Simulation summary

[r2SCAN+rVV10] bilayer InS (GaSe-type, parallel) under interlayer sliding AbbA BccB → AbbA CaaC, stacking listed bottom to top, anions in uppercase: lattice constant (fixed at the monolayer value) = 3.856 Å
[r2SCAN+rVV10] 2L-CdBr2 (antiparallel, AbC AcB → AbC BaC sliding), stacking listed bottom to top, anions in uppercase: lattice constant (fixed at the monolayer value) = 3.966 Å
[r2SCAN+rVV10] antiparallel CdI2-type PbBr2 bilayer along the AbC AcB → AbC BaC sliding path, stacking listed bottom to top, anions in uppercase: lattice constant (fixed at the monolayer value) = 4.375 Å
[r2SCAN+rVV10] 6L WSe2 (AbA/BcB/CaC/AbA/CaC/AbA), stacking listed bottom to top, anions in uppercase: lattice constant (fixed at the monolayer value) = 3.303 Å, dipole potential step (upper vacuum relative to lower vacuum) = -145.3 mV, out-of-plane dipole moment per unit area P_2D (positive upward) = -1.287 pC/m
[optB86b-vdW] bilayer of BiTeBr (Br-Bi-Te from the bottom) on BiTeBr (Te-Bi-Br from the bottom) sliding from AbC AbC to AbC BcA stacking, stacking listed bottom to top, anions in uppercase (remark: not checked against measurements): lattice constant (fixed at the monolayer value) = 4.265 Å
[LDA] an α-In2Se3-type monolayer of Al2SeTe2 (Te-Al-Se-Al-Te from the bottom), relaxed from a polar start, fourfold metal below and sixfold above (remark: not checked against measurements): in-plane lattice constant = 3.965 Å, thickness between the outermost atomic planes = 6.48 Å, signed height of the middle anion over the average metal z = 0.417 Å, out-of-plane dipole moment per unit area P_2D (positive upward) = -12.81 pC/m, ΔV (vacuum above minus vacuum below) = -1.447 V
[PBEsol] monolayer Al2O3 in the α-In2Se3 structure, relaxed from a polar start, tetrahedral metal below and octahedral metal above (remark: not checked against measurements; another form is lower than the polar one): in-plane lattice constant = 2.927 Å, thickness between the outermost atomic planes = 4.26 Å, signed height of the middle anion over the average metal z = 0.211 Å, out-of-plane dipole moment per unit area P_2D (positive upward) = -34.14 pC/m, ΔV (vacuum above minus vacuum below) = -3.856 V
[optB86b-vdW] 6-layer stack of BN in Ab Ca Bc Ca Ab Bc stacking, stacking listed bottom to top, anions in uppercase (remark: not checked against measurements): lattice constant (fixed at the monolayer value) = 2.510 Å, dipole potential step (upper vacuum relative to lower vacuum) = 146.4 mV, out-of-plane dipole moment per unit area P_2D (positive upward) = 1.296 pC/m
[rev-vdW-DF2] bilayer of ZrSSe (Se-Zr-S from the bottom) on ZrSSe (S-Zr-Se from the bottom) sliding from AbC AcB to AbC BaC stacking, stacking listed bottom to top, anions in uppercase (remark: not checked against measurements): lattice constant (fixed at the monolayer value) = 3.713 Å, change in the electrostatic potential step (top vacuum minus bottom vacuum) = -187.7 mV, switchable out-of-plane polarization P_2D (half the absolute change in dipole per area) = 0.831 pC/m, C11 component of the monolayer's 2D stiffness tensor = 71.9 N/m, C12 component of the monolayer's 2D stiffness tensor = 14.2 N/m
[LDA] WSSe bilayer on the AbA BcB-to-AbA CaC sliding path, upper layer Se-W-S and lower layer S-W-Se (bottom to top), 4 GPa out-of-plane compression, bottom-to-top site notation, anions capitalized (remark: not checked against measurements): lattice constant (fixed at the monolayer value) = 3.191 Å, change in the electrostatic potential step (top vacuum minus bottom vacuum) = 187.9 mV, switchable out-of-plane polarization P_2D (half the absolute change in dipole per area) = 0.832 pC/m, interlayer sliding barrier = 42.97 meV per unit cell, interlayer sliding barrier per unit area = 4.873 meV/Å^2, peak interlayer shear stress τ_max = 1335 MPa
[r2SCAN+rVV10] a bilayer of α-In2Se3-type In2S3 (fourfold side up) on α-In2Se3-type In2S3 (fourfold side down) sliding from AbBcA BaCcB to AbBcA CbAaC stacking, under a vertical pressure of 4 GPa, sites lettered from the bottom, anions in capitals (remark: not checked against measurements; a layer's own planes slip at some shifts, so it may keep its form only by symmetry): lattice constant (fixed at the monolayer value) = 3.868 Å, change in the electrostatic potential step (top vacuum minus bottom vacuum) = -11.7 mV, switchable out-of-plane polarization P_2D (half the absolute change in dipole per area) = 0.052 pC/m
[rev-vdW-DF2] MoSSe bilayer on the AbA BcB-to-AbA CaC sliding path, upper layer S-Mo-Se and lower layer Se-Mo-S (bottom to top), εxx = εyy = +4%, atomic planes listed from the bottom, A/B/C for anions and a/b/c for cations (remark: not checked against measurements): in-plane lattice parameter a constrained to the monolayer value with the stated strain applied = 3.357 Å, change in the electrostatic potential step (top vacuum minus bottom vacuum) = 170.0 mV, switchable out-of-plane polarization P_2D (half the absolute change in dipole per area) = 0.753 pC/m, C11 component of the monolayer's 2D stiffness tensor = 93.6 N/m, C12 component of the monolayer's 2D stiffness tensor = 22.1 N/m
[r2SCAN+rVV10] bilayer of GaSe-type GaInSe2 (Se-In-Ga-Se from the bottom) on GaSe-type GaInSe2 (Se-Ga-In-Se from the bottom) sliding from AbbA BccB to AbbA CaaC stacking, stacking listed bottom to top, anions in uppercase (remark: not checked against measurements): lattice constant (fixed at the monolayer value) = 3.873 Å, magnitude of the electrostatic potential step across a lone GaSe-type GaInSe2 layer on this lattice = 0.255 V, change in the electrostatic potential step (top vacuum minus bottom vacuum) = 10.9 mV, switchable out-of-plane polarization P_2D (half the absolute change in dipole per area) = 0.048 pC/m, interlayer E_bind = 14.92 meV/Å^2, interlayer sliding barrier = 14.70 meV per unit cell
[LDA] monolayer CuYP2S6 with a CuInP2S6-type structure, relaxed from a polar start, dipole pointing up (remark: not checked against measurements; another form is lower than the polar one): in-plane lattice constant = 6.072 Å, thickness between the outermost atomic planes = 3.35 Å, out-of-plane dipole moment per unit area P_2D (positive upward) = 2.93 pC/m, ΔV (vacuum above minus vacuum below) = 0.331 V
[rev-vdW-DF2] bilayer of WSiGeN4 (N-Si-N-W-N-Ge-N from the bottom) on MoSi2N4 sliding from AbBcBbA BaAcAaB to AbBcBbA CbBaBbC stacking, site letters run upward, cations lowercase and anions uppercase, layers constrained to equal in-plane lattice constants (remark: not checked against measurements): in-plane lattice constant = 2.930 Å, change in the electrostatic potential step (top vacuum minus bottom vacuum) = 0.3 mV, switchable out-of-plane polarization P_2D (half the absolute change in dipole per area) = 0.001 pC/m, peak interlayer shear stress (out of AbBcBbA BaAcAaB stacking) = 1196 MPa
[r2SCAN+rVV10] SnSSe (S-Sn-Se from the bottom) on PtSe2 bilayer sliding from AbC AcB to AbC BaC stacking, site letters run upward, cations lowercase and anions uppercase, layers constrained to equal in-plane lattice constants (remark: not checked against measurements): in-plane lattice constant = 3.711 Å, isotropic in-plane strain imposed on the PtSe2 layer = 0.63 %, in-plane strain of the SnSSe layer (S-Sn-Se from the bottom), biaxial = -0.69 %, size of the electrostatic potential jump across an isolated SnSSe layer strained to this lattice = 0.303 V, change in the electrostatic potential step (top vacuum minus bottom vacuum) = -184.1 mV, switchable out-of-plane polarization P_2D (half the absolute change in dipole per area) = 0.815 pC/m